Computed values

[r²SCAN] cadmium mercury telluride CdHgTe₂ (P3m1), (11-20) slab, film thickness 6.9 Å: average nearest-neighbor distance ⟨d_NN⟩ = 2.787 Å, z_max − z_min of the slab's atomic positions = 5.024 Å, shortest interatomic distance d_min = 2.764 Å